[DFT-r2SCAN] Zr-Mn-Al compound ZrMnAl (space group Imma): Im ε_inter at ħω = 0.5 eV = 59, Im ε_inter at ħω = 0.75 eV = 43, Im ε_inter at ħω = 1 eV = 34, Im ε_inter at ħω = 1.25 eV = 27, Im ε_inter at ħω = 1.5 eV = 22, Im ε_inter at ħω = 2 eV = 17
[DFT-r2SCAN] ordered Ba₀.₅Sr₀.₅Pt (space group Amm2): Im ε_inter at ħω = 3 eV = 13, Im ε_inter at ħω = 5 eV = 5.9
[DFT-r2SCAN] Pt-Cu compound Pt₂Cu₅ (space group C2/m): Im ε_inter at ħω = 3 eV = 10, Im ε_inter at ħω = 5 eV = 5.0
[DFT-r2SCAN] NiSc6S4 (space group Cmcm): Im ε_inter at ħω = 0.5 eV = 68, Im ε_inter at ħω = 0.75 eV = 36, Im ε_inter at ħω = 1 eV = 32, Im ε_inter at ħω = 1.25 eV = 27, Im ε_inter at ħω = 1.5 eV = 17, Im ε_inter at ħω = 2 eV = 9.1
[r2SCAN+rVV10] Y₆Bi₃SbSe₂ (space group C2/m): Im ε_inter at ħω = 0.5 eV = 1.9, Im ε_inter at ħω = 0.75 eV = 1.1, Im ε_inter at ħω = 1 eV = 2.0, Im ε_inter at ħω = 1.25 eV = 4.8, Im ε_inter at ħω = 1.5 eV = 5.6, Im ε_inter at ħω = 2 eV = 8.8
[DFT-r2SCAN] Sr2Pd6BAs (space group R-3m): Im ε_inter at ħω = 0.5 eV = 86, Im ε_inter at ħω = 0.75 eV = 41, Im ε_inter at ħω = 1 eV = 25, Im ε_inter at ħω = 1.25 eV = 14, Im ε_inter at ħω = 1.5 eV = 9.5, Im ε_inter at ħω = 2 eV = 17
[DFT-r2SCAN] Mg-Ni-Ga compound MgNiGa₂ (space group Cmcm): Im ε_inter at ħω = 0.5 eV = 51, Im ε_inter at ħω = 0.75 eV = 42, Im ε_inter at ħω = 1 eV = 30, Im ε_inter at ħω = 1.25 eV = 24, Im ε_inter at ħω = 1.5 eV = 17, Im ε_inter at ħω = 2 eV = 16
[DFT-r2SCAN] Y-Ag-Sn compound Y₂AgSn (space group Amm2): Im ε_inter at ħω = 3 eV = 7.8, Im ε_inter at ħω = 5 eV = 9.6